Simulation summary

C8H7CoN3O2S2 [P-1], (011) face, S termination above C, from the bulk band edges by HSE06 → E_vac − E_VBM 6.71 eV
SrCaSiO4 [P21/m], (10-1) surface, ending in Ca over O by r2SCAN → Δz of surface Ca (positive away from the slab center) -0.14 Å